ordered Hf0.5Zr0.5O2 (space group No. 7), (Sr_Hf–C_O) defect complex, ordered alloy, lowest-energy configuration for each charge state
functional: HSE06
remark: not checked against measurements
ΔEf (q = 0) at a hydrostatic volume change ΔV/V0 = -1.5%: 367 meV
ΔEf (q = 0) at a hydrostatic volume change ΔV/V0 = +1.5%: -357 meV
formation energy at -2% (001) biaxial strain relative to the unstrained crystal, q = 0: 736 meV
formation energy at +2% (001) biaxial strain relative to the unstrained crystal, q = 0: -756 meV
formation energy relative to the unstrained crystal at -1% strain under [100] uniaxial stress, defect charge 0: 32 meV
formation energy relative to the unstrained crystal at +1% strain under [100] uniaxial stress, defect charge 0: -33 meV

gaseous Ru(O2CH), name: (formato)ruthenium
functional: binary-encounter-Bethe (BEB) theory on G0W0 levels//ωB97X-D3(BJ)
remark: not checked against measurements
total electron ionization cross section at 70 eV: 12.6 Å²
total electron ionization cross section at 100 eV: 12.5 Å²
total electron ionization cross section at 200 eV: 10.4 Å²
total electron ionization cross section at 500 eV: 6.33 Å²
total electron ionization cross section at 1000 eV: 3.90 Å²

amorphous In-Zn oxide (In:Zn = 1:2), Zn atom (bonded to 5 O; to 4 O without the defect; 2.40 Å from the defect) at interstitial H (charge -1; as a hydroxyl; nearest metals Zn at 2.4 Å, Zn at 2.4 Å, Zn at 2.4 Å, Zn at 2.4 Å and In at 2.5 Å)
functional: r²SCAN
remark: not checked against measurements; a learned potential made the glass; it may ionize in a larger cell; metals trap two of the electrons, and in HSE06 such forms are almost never as stable as charge +1; without the cell's charged background, about 0.2 eV higher per unit of positive charge; with the core hole its sign may differ
Zn 1s binding energy shift in the initial-state approximation, relative to the Zn mean in the pristine film: -0.32 eV
Zn 1s binding energy shift in the initial-state approximation, relative to the same atom without the defect: -0.17 eV

AlP (F-43m) with Zn on 6.25% of the Al sites (1.5×10²¹ cm⁻³), periodic array of neutral dopants, at the undoped r2SCAN lattice, no spin-orbit coupling
functional: LAK on r2SCAN geometries
remark: not checked against measurements
unfolded spectral weight at the Fermi level: 69 %
Zn contribution to the band at the Fermi level: 7.6 %
replaced-atom character of the undoped band at the Fermi surface: 1.1 %

non-crystalline In–Ga–Zn oxide with [In]:[Ga]:[Zn] = 3:1:1, In atom (with a share of the trapped electrons; neighbours O at 2.10, 2.16, 2.21, 2.32 and 2.43 Å; nearest metal In at 2.93 Å; 2.58 Å from the defect) at interstitial H (charge -1; as a hydroxyl; nearest metals Ga at 2.5 Å, In at 2.6 Å, In at 2.6 Å, Ga at 2.6 Å and In at 3.1 Å)
functional: r²SCAN
remark: such values missed their lab check, which had only other elements; a learned potential made the glass; metals trap two of the electrons, and in HSE06 such forms are almost never as stable as charge +1
¹¹⁵In C_Q: 247 MHz
EFG asymmetry parameter η: 0.51

m-O2Zr, (Nb_Zr–Mg_Zr) defect complex, lowest-energy structure taken separately for each charge
functional: DD-r2SCAN
remark: the pair may not be bound; not checked against measurements
E(-2/-3) - E_VBM: 5.24 eV
pressure dependence of the (-2/-3) level above EV, d(ET − EV)/dP: 34 meV/GPa
pressure coefficient of the energy separation from the (-2/-3) level up to the CBM: -32 meV/GPa

cubic O3Y2, diffusion of Y-site Be via Y vacancies, path: the lowest for long-range travel, charge -4
functional: PBEsol
remark: the pair may not be bound; a rival form or path lies close; not checked against measurements
lowest principal value of the migration dipole tensor, P_saddle − ⟨P_ground⟩ with the ground state averaged over its orientations (positive when it dilates the lattice): -4.3 eV
ΔP2 (ΔP1 ≤ ΔP2 ≤ ΔP3), principal values of the saddle-point elastic dipole minus the orientation-averaged ground-state dipole, positive = expansive: 1.1 eV
largest principal value of the saddle-point elastic dipole tensor relative to the orientationally averaged ground-state dipole tensor (positive for lattice expansion): 10.0 eV

amorphous InGaZnO4 with 6.9 OH per nm², band of the Ga-O stretch of OH bonded to Ga (the higher in wavenumber of 2 such; one mode per cell) at the reacting site before the step O-H* + O-AlCl2* → (O)2AlCl* + HCl (earlier: AlCl3 monomer binds at O-H and loses Cl as HCl), 1.2 nm² cell
functional: PBEsol
remark: not checked against measurements; one small patch, and a learned potential made the glass; other bonds also changed, which the equation doesn't show
infrared band strength per cell for out-of-plane polarisation: 12 km/mol

amorphous Ga-Zn-O with Ga:Zn = 5:1, O atom (bonded to 3 Ga and 1 Zn; 2.63 Å from the defect) at interstitial H (charge +1; as a hydroxyl; nearest metals Ga at 2.3 Å, Zn at 2.3 Å, Ga at 2.6 Å, Ga at 2.7 Å and Ga at 2.8 Å)
functional: LAK on r2SCAN geometries
remark: such values missed their lab check; a learned potential made the glass; includes a lasting rearrangement of the glass; the sign means little, as η is near 1
¹⁷O QCC (C_Q): -3.10 MHz

nickel silicide (NiSi) (space group No. 62), random substitution of silicon by chlorine, 12% of Si sites, equivalent to 6.2 per 100 total lattice sites
functional: r2SCAN on PBEsol geometries
approx. Ni share of PDOS(EF): 80 %
approx. Si share of PDOS(EF): 15 %
approx. Cl share of PDOS(EF): 4 %

Si(111)(2×2) surface reconstructed with adatoms and rest atoms, no adsorbates, etch step CHF3(g) → CF2 (on 2 Si) + F (on 1 Si) + H (on 1 Si), with the surface's Si-Si parted (CHF3 breaking its C-F bond), simulation cell with a 1.54 nm² cross-section parallel to the surface
functional: HSE06-D3(BJ)//r2SCAN+rVV10
remark: not checked against measurements
pre-reaction adsorption energy, negative for a bound state: -0.26 eV
ΔE from the separated reactants to the product: -2.85 eV

SiO2/strained-Si0.75Ge0.25(001) (in-plane lattice constant of Si), O atom (bonded to 2 Si at 1.64 to 1.66 Å with an angle of 161°; 2.6 Å from the defect's centre; 2.9 Å into the amorphous SiO2 from the interface) at an O vacancy (charge 0; 2.2 Å into the amorphous SiO2 from the interface) in a stack
functional: PBEsol ΔSCF on HSE06 geometries
remark: atoms' shifts narrowly missed their lab check; one small model of the interface; the alloy is an ordered stand-in
defect-induced shift in the O 1s binding energy of the same atom: -0.32 eV
contribution of initial-state effects to the oxygen 1s XPS shift compared with the same atom without the defect: -0.02 eV
contribution of final-state screening to the oxygen 1s XPS shift compared with the same atom without the defect: -0.30 eV

(0001) face of bare titanium, ordered monolayer of the thiol C4H10S (R-SH → RS* + ½ H2, R = butyl), 3.85 molecules/nm², 2 per cell
functional: rev-vdW-DF2
remark: this kind of calculation missed its lab check; r2SCAN+rVV10's magnetism here may be an artefact; such tilts were far too large; without spin, though the layer may be magnetic
mean chain tilt from the substrate normal: 59 deg

rhombohedral BaO3Ti (space group No. 160), Li_i defect, Δμi = 0 for all elements, relative to the elemental phases
functional: HSE06
remark: a lower state may be missing; not converged with the cell's size; not checked against measurements
energy of formation for net charge 0 with the electron chemical potential at the VBM: 1.07 eV

the reaction Ta(CH3)2(NH)Cl2* → Ta(CH3)2NCl2* + H* on N-terminated ε-TaN(10-11)
functional: rev-vdW-DF2
remark: this method puts whole depositions too far uphill
reaction energy with each species adsorbed separately: -0.91 eV

a free film of α-PbO2-type (Pbcn) TiO2, with water at a chemical potential of -1.5 eV from a free molecule's energy at 0 K, from bulk and surface energies alone
functional: r2SCAN+rVV10
remark: this method missed its lab check; probably wrong, as the bulk phases come out in the wrong order
thickness above which it is more stable than the rutile (P42/mnm) phase (at that phase's density): 6.3 nm

bare Co(0001), O atom (bonded to 3 Co of the surface) of the adsorbed product of the step OH* → O* + H* (earlier: OH is adsorbed alone), coverage 1.19 per nm²
functional: PBEsol ΔSCF on r2SCAN+rVV10 geometries
remark: not checked against measurements; the product may have lower forms
XPS chemical shift of O 1s vs. O bonded to 2 H in H2O(g) (adsorbate-free surface work function added): -5.14 eV

Na2Si2O5 glass, reaction Na-O + H2 → Na-H + H-O of one molecule with one Na-O bond, at a representative 2.23 Å Na–O bond, with the attacked Na coordinated by 5 O, and the leaving O by 1 Si and 3 Na at 97°, 97° and 134° to that bond
functional: rev-vdW-DF2 on r2SCAN+rVV10 geometries
remark: barely checked against measurements; a learned potential made the glass; other bonds change too; probably about 0.2 eV too low, to judge by coupled cluster on molecules; the search is unsure in glasses with a metal; the attacked bond doesn't fully break
transition-state energy relative to the gas-phase molecule and pristine glass: 1.89 eV
barrier height from the molecule's lowest-energy configuration adjacent to the bond: 1.97 eV

gas-phase proton-transfer reaction InCl3 + PH3 → In(PH2)Cl2 + HCl
functional: PBE0-D3(BJ)//ωB97X-D3(BJ)
enthalpy of reaction at 298 K: 30.5 kJ mol⁻¹

In2O3 in the amorphous phase, O atom (bonded to 4 In; 2.69 Å from the defect) at an O vacancy (charge +2; the missing O was bonded to 3 In; nearest metals In at 2.2 Å, In at 2.3 Å, In at 2.4 Å, In at 3.1 Å and In at 3.2 Å)
functional: r²SCAN
remark: not checked against measurements; a learned potential made the glass; without the cell's charged background, about 0.2 eV higher per unit of positive charge; with the core hole its sign may differ
O 1s binding energy shift in the initial-state approximation, relative to the O mean in the pristine film: 0.62 eV
O 1s binding energy shift in the initial-state approximation, relative to the same atom without the defect: 0.47 eV

α-NbO2 (space group I41/a), interstitial Mn
functional: r²SCAN
remark: this charge state isn't settled
shortest Mn–O bond length, q = +7: 1.93 Å
shortest Mn–O bond length, q = +4: 1.95 Å
shortest Mn–O bond length, q = +2: 1.94 Å
shortest Mn–O bond length, q = +1: 1.94 Å

amorphous In-Zn-O with In:Zn = 1:3, Zn atom (bonded to 4 O; 2.87 Å from the defect) (the lower in coupling of 2 such) at an O vacancy (charge +2; the missing O was bonded to 2 In and 2 Zn; nearest metals In at 2.4 Å, In at 2.5 Å, Zn at 2.5 Å, Zn at 2.9 Å and Zn at 2.9 Å)
functional: HSE06 on r2SCAN geometries
remark: such values missed their lab check; a learned potential made the glass
⁶⁷Zn NQCC (C_Q): -15.1 MHz

α-Al2O3 (0001) (hydroxylated, bridging OH: 15.3 nm⁻²), Cl atom (in Cl2OV; bonded to V; accepting an H bond from O; Cl-V 2.29 Å) of the adsorbed product of the step O-H* + VOCl3 → O-VOCl2* + HCl, adsorbate coverage of 0.73 per nm²
functional: HSE06 ΔSCF on r2SCAN+rVV10 geometries
remark: its lab check passed, but had no case like this; the product may have lower forms
Cl 2p3/2 core-level binding energy (CLBE, from the surface's pre-adsorption vacuum level, aligned to one measured peak): 202.18 eV

α-quartz SiO2(10-10) with 7.6 vicinal silanols per nm², etch step (*O)2SiF2 + H2O(g) → (*O)SiF2(OH) + *OH (H2O breaking the Si-O back bond; once the site has reacted with 1 HF), 1.31 nm² cell
functional: RPBE//r2SCAN+rVV10
remark: not checked against measurements
pre-reaction adsorption energy (negative = favorable): -0.33 eV
reaction energy ΔEr (product relative to isolated reactants): -0.09 eV